Simulation summary

When CaNi<sub>3</sub>Ge<sub>2</sub> (space group P6<sub>3</sub>/mmc) is calculated with r2SCAN meta-GGA, the states at the Fermi level per eV per atom of its element (Ca 3d) is 0.27, the states at the Fermi level per eV per atom of its element (Ni 3d) is 0.54, the states at the Fermi level per eV per atom of its element (Ge 4s) is 0.037 and the states at the Fermi level per eV per atom of its element (Ge 4p) is 0.29.

We ran r2SCAN meta-GGA on Zn2Ga (space group Fd-3m) and found that its states at the Fermi level per eV per atom of its element (Zn 3d) is 0.009, its states at the Fermi level per eV per atom of its element (Ga 4s) is 0.12 and its states at the Fermi level per eV per atom of its element (Ga 4p) is 0.32.

When ScCo<sub>2</sub>Sb (space group Fm-3m) is calculated with r2SCAN meta-GGA, the states at the Fermi level per eV per atom of its element (Sc 3d) is 0.24, the states at the Fermi level per eV per atom of its element (Co 3d) is 0.10, the states at the Fermi level per eV per atom of its element (Sb 5s) is 0.006 and the states at the Fermi level per eV per atom of its element (Sb 5p) is 0.076.

We ran r2SCAN meta-GGA on Mn<sub>2</sub>Pd<sub>3</sub>Pt<sub>7</sub> (space group Fmmm) and found that its states at the Fermi level per eV per atom of its element (Mn 3d) is 0.28, its states at the Fermi level per eV per atom of its element (Pd 4d) is 1.08 and its states at the Fermi level per eV per atom of its element (Pt 5d) is 1.11.

When Sc<sub>2</sub>Pd<sub>2</sub>Zn<sub>3</sub> (space group C2/m) is calculated with r2SCAN meta-GGA, the states at the Fermi level per eV per atom of its element (Sc 3d) is 0.97, the states at the Fermi level per eV per atom of its element (Pd 4d) is 0.12 and the states at the Fermi level per eV per atom of its element (Zn 3d) is 0.011.

When La<sub>4</sub>PtAsTe<sub>2</sub> (space group P2/m) is calculated with r2SCAN+rVV10, the states at the Fermi level per eV per atom of its element (La 5d) is 1.09, the states at the Fermi level per eV per atom of its element (La 4f) is 0.091, the states at the Fermi level per eV per atom of its element (Pt 5d) is 0.14, the states at the Fermi level per eV per atom of its element (As 4s) is 0.003, the states at the Fermi level per eV per atom of its element (As 4p) is 0.092 and the states at the Fermi level per eV per atom of its element (Te 5s) is 0.012.

We ran r2SCAN meta-GGA on Nb<sub>3</sub>Fe<sub>2</sub> (space group P4/mmm) and found that its states at the Fermi level per eV per atom of its element (Nb 4d) is 0.81 and its states at the Fermi level per eV per atom of its element (Fe 3d) is 0.54.

We ran r2SCAN meta-GGA on Ti<sub>6</sub>IrZn<sub>5</sub> (space group Cmmm) and found that its states at the Fermi level per eV per atom of its element (Ti 3d) is 0.96, its states at the Fermi level per eV per atom of its element (Ir 5d) is 0.32 and its states at the Fermi level per eV per atom of its element (Zn 3d) is 0.013.

We ran r2SCAN meta-GGA on Hf<sub>4</sub>AlSi<sub>4</sub> (space group C2/m) and found that its states at the Fermi level per eV per atom of its element (Hf 5d) is 0.65, its states at the Fermi level per eV per atom of its element (Al 3p) is 0.12 and its states at the Fermi level per eV per atom of its element (Si 3p) is 0.11.

When LaScTe<sub>2</sub> (space group R3m) is calculated with r2SCAN+rVV10, the states at the Fermi level per eV per atom of its element (La 5d) is 0.50, the states at the Fermi level per eV per atom of its element (La 4f) is 0.13, the states at the Fermi level per eV per atom of its element (Sc 3d) is 0.89, the states at the Fermi level per eV per atom of its element (Te 5s) is 0.004 and the states at the Fermi level per eV per atom of its element (Te 5p) is 0.038.

We ran r2SCAN meta-GGA on ScHfNi2 (space group Amm2) and found that its states at the Fermi level per eV per atom of its element (Sc 3d) is 0.60, its states at the Fermi level per eV per atom of its element (Hf 5d) is 0.69 and its states at the Fermi level per eV per atom of its element (Ni 3d) is 0.24.

We ran r2SCAN meta-GGA on MgPd<sub>3</sub>Ag<sub>2</sub> (space group Cmmm) and found that its states at the Fermi level per eV per atom of its element (Pd 4d) is 0.12 and its states at the Fermi level per eV per atom of its element (Ag 4d) is 0.047.